formula, space group, functional, remark, single-crystal elastic constant C44 [GPa], VRH Poisson's ratio, v_L (polycrystal) [km/s], polycrystalline shear wave velocity [km/s], θ_D^el [K]
SrZn3Al4, P4/mmm, PET-MAD-S 1.6 (machine-learned potential), -, 54.53, 0.231, 5.404, 3.197, 394.3
Li2AgAsS4, I-42m, PET-MAD-S 1.6 (machine-learned potential), -, 19.49, 0.336, 4.261, 2.120, 257.3
TiV2N, P4/nmm, PET-OMAD-S (machine-learned potential), -, 44.80, 0.337, 7.006, 3.471, 516.0
MnSc2O, R3m, SevenNet-l3i5 (machine-learned potential), doubtful: it relaxed to a cell whose proportions differ from the given one's by over 8%, 39.12, 0.370, 8.089, 3.673, 467.1